Simulation summary

Compound & Symmetry & Theory & g(EF) [per eV per atom] \\
\hline
Ba2Au12Al7 & P-6, hexagonal & r2SCAN & 0.31 \\
SrMgAg2Au4 & R-3m & r2SCAN & 0.34 \\
La3Pd3Ag & C2/m & r2SCAN & 0.64 \\
Sc2InGa2 & P4/mbm, tetragonal & r2SCAN & 0.55 \\
TiVMo4 & P4/mmm, tetragonal & r2SCAN & 0.63 \\
TaV2Se6 & C2/m, monoclinic & r²SCAN+rVV10 & 0.21 \\
Mg4PtZn2 & R-3m, rhombohedral & r2SCAN & 0.27 \\
MgAg14Au & Amm2 & r2SCAN & 0.26 \\